Computed values

rev-vdW-DF2 run on subsurface interstitial S under the Ni/Si-terminated NiSi(111) surface, axes b < a < c, 1.3 S atoms/nm², most stable site up to 2.15 Å deep (remark: a whole plane shifted sideways, so it may depend on the slab's size; metastable, as a structure with a displaced host atom lies over 1 eV lower) finished: lowest of the three vibrational frequencies of S (host atoms fixed) = 298 1/cm, S vib. freq. (fixed host, 2nd highest of 3 modes) = 354 1/cm, highest of the three S normal-mode frequencies in a rigid host = 429 1/cm
harmonic transition-state theory on r²SCAN+rVV10//rev-vdW-DF2 run on the reaction Al(CH3)Cl* → Al(CH3)* + Cl* on Al/Co-terminated CoAl(110) (remark: the same calculation in rev-vdW-DF2 missed its lab check on barriers; the slab's lower magnetic state isn't used) finished: log10 of the forward rate constant in s⁻¹ at 200 °C = 11.2, log10 of the forward rate constant in s⁻¹ at 300 °C = 11.3, log10 of the forward rate constant in s⁻¹ at 400 °C = 11.5, log10 of the reverse rate constant in s⁻¹ at 300 °C, per site at unit coverages = 8.5